Simulation summary

r2SCAN gives the (010) surface of SnGeSb2Te5 (Cm) (12.4 Å film) a conduction band minimum below the vacuum level of 3.99 eV.
r2SCAN predicts that Al4N3P (P3m1) has a formation energy of -1.14 eV/atom.